With DFT-r2SCAN, we obtain for Pt substituting for Pd (site 4 of 4) in Nb2Pd9In (P4/mmm) (1 in 18) an a of 3.957 Å, a c of 11.95 Å, an average distance from the dopant site to its 12 nearest neighbors of 2.809 Å and a per-atom volume change ΔV/V0 of 0.146 %. In experiments on N1 O1 Sb1 Th2 ((Na0.25Bi0.75)2O2Cl type, I4/mmm), the density is 9.76 g/cm³ (oxygen saturated, X-ray density). With DFT-PBEsol, we obtain for tetragonal N1 O1 Sb1 Th2 (No. 119) an a of 4.014 Å, a c of 12.72 Å, a calculated density of 9.982 g/cm³, a mean NN distance of 2.568 Å and a shortest interatomic distance d_min of 2.348 Å. With DFT-r2SCAN, we obtain for Ca at the Sr position in tetragonal Ni1 Sn3 Sr1 (No. 107) (1/5 substitution) an a of 4.729 Å, a c of 10.91 Å, an average distance from the dopant site to its 17 nearest neighbors of 3.595 Å and a per-atom volume change ΔV/V0 of -0.653 %. Calculations on monoclinic Al3 As6 In4 Sb1 (No. 8) with DFT-r2SCAN yield an a of 7.340 Å, a b of 4.238 Å and a c of 24.35 Å. Calculations on trigonal Hf1 Mg1 N2 (No. 156) with DFT-HSE06 yield an a of 3.249 Å, a c of 5.429 Å, a calculated density of 7.720 g/cm³, a mean NN distance of 2.074 Å and an average distance from Mg to its 4 nearest neighbors of 2.119 Å. Calculations on hexagonal Al3 Pt1 Si2 Y3 (No. 189) with DFT-PBEsol yield an a of 6.841 Å, a c of 4.196 Å, a calculated density of 5.847 g/cm³, a mean NN distance of 2.728 Å and a shortest interatomic distance d_min of 2.652 Å. With DFT-PBEsol, we obtain for a (10-10) film of Sc3Ru2NiSn3 (about 13 Å thick (on the ordered crystal's own axes)) an a of 3.373 Å, a b of 7.393 Å, a mean NN distance of 2.652 Å and a geometric thickness (center to center of the outermost atoms) of 11.17 Å. With r2SCAN+D3(BJ), we obtain for Al at the Se position (site 2 of 2) in 3R-GaSe (1/14 substitution) an a of 3.809 Å, a c of 23.26 Å, an average distance from the dopant site to its 3 nearest neighbors of 2.449 Å and a per-atom volume change ΔV/V0 of -0.454 %. With DFT-r2SCAN, we obtain for Si substituting for Ge in Fe4IrCoGe2 (P-4m2) (1 in 8) an a of 4.067 Å, a c of 5.872 Å, an average distance from the dopant site to its 14 nearest neighbors of 2.653 Å and a per-atom volume change ΔV/V0 of -0.653 %. Calculations on Pb at the Co position in L21 FeCo2Ge (1/16 substitution) with DFT-r2SCAN yield an a of 5.810 Å, an average distance from the dopant site to its 8 nearest neighbors of 2.690 Å and a per-atom volume change ΔV/V0 of 5.701 %. Experiment gives N4 Th3 (R-3m) a = 3.87, c = 27.39 Å (hexagonal). Calculations on rhombohedral N4 Th3 (No. 166) with DFT-r2SCAN yield an a of 3.874 Å and a c of 27.46 Å. Calculations on Ti4RuNi3Si4 (Pm) with DFT-r2SCAN yield an a of 6.188 Å, a b of 3.668 Å and a c of 7.056 Å. Calculations on Sb at the Ge position (site 3 of 4) in orthorhombic Ge5 Si3 (No. 38) (1/20 substitution) with DFT-r2SCAN yield an a of 3.964 Å, a b of 7.918 Å, a c of 11.21 Å, an average distance from the dopant site to its 4 nearest neighbors of 2.600 Å and a per-atom volume change ΔV/V0 of 1.388 %. With DFT-r2SCAN, we obtain for As substituting for Nb in Nb (Im-3m) (12.5% As) an a of 3.270 Å, an average distance from the dopant site to its 8 nearest neighbors of 2.832 Å and a per-atom volume change ΔV/V0 of -2.880 %. With DFT-r2SCAN, we obtain for Ge at the Al position in tetragonal Al1 Cu2 Ni1 (No. 123) (1/8 substitution) an a of 3.532 Å, a c of 3.734 Å, an average distance from the dopant site to its 12 nearest neighbors of 2.547 Å and a per-atom volume change ΔV/V0 of 0.253 %. Calculations on S substituting for Te in Cd2SeTe (P3m1) (1 in 9) with DFT-r2SCAN yield an a of 4.460 Å, a c of 7.291 Å, an average distance from the dopant site to its 4 nearest neighbors of 2.571 Å and a per-atom volume change ΔV/V0 of -1.833 %. Calculations on S at the Te position in monoclinic Cd1 Cu2 Ge1 Se3 Te1 (No. 8) (1/4 substitution) with DFT-r2SCAN yield an a of 8.263 Å, a b of 8.242 Å, a c of 6.936 Å, an average distance from the dopant site to its 4 nearest neighbors of 2.369 Å and a per-atom volume change ΔV/V0 of -2.325 %. Calculations on trigonal Al1 In5 N6 (No. 156) with DFT-r2SCAN yield an a of 3.461 Å and a c of 17.07 Å. With DFT-HSE06, we obtain for N at the S position in triclinic Ba2 S1 Se3 (No. 1) (16.7% N doping) an a of 4.933 Å, a b of 5.383 Å, a c of 8.552 Å, a mean shortest interatomic distance from the doping site of 1.826 Å and a per-atom volume change ΔV/V0 of -0.639 %. Calculations on cubic Hf1 N1 Zr3 (No. 221) with DFT-r2SCAN yield an a of 4.548 Å. Calculations on N at the C position (next to 4 Si) in orthorhombic C6 Si5 Sn1 (No. 21) (1/12 substitution) with DFT-r2SCAN yield an a of 4.459 Å, a b of 13.32 Å, a c of 4.461 Å, an average distance from the dopant site to its 4 nearest neighbors of 1.937 Å and a per-atom volume change ΔV/V0 of -0.884 %. With DFT-r2SCAN, we obtain for Sb at the As position (site 1 of 2) in monoclinic As2 B5 N3 (No. 8) (1/6 substitution) an a of 9.632 Å, a b of 2.927 Å, a c of 7.225 Å, an average distance from the dopant site to its 4 nearest neighbors of 2.112 Å and a per-atom volume change ΔV/V0 of 2.742 %. With DFT-r2SCAN, we obtain for Li at the Hg position (site 4 of 4) in tetragonal Hg7 S1 Te6 (No. 119) (1/14 substitution) an a of 4.550 Å, a c of 45.34 Å, an average distance from the dopant site to its 4 nearest neighbors of 2.734 Å and a per-atom volume change ΔV/V0 of -1.524 %. Calculations on Se at the As position (site 1 of 2) in monoclinic Al5 As3 P2 (No. 5) (5.56% Se doping) with DFT-r2SCAN yield an a of 12.49 Å, a b of 5.595 Å, a c of 8.833 Å, an average distance from the dopant site to its 4 nearest neighbors of 2.544 Å and a per-atom volume change ΔV/V0 of -0.197 %.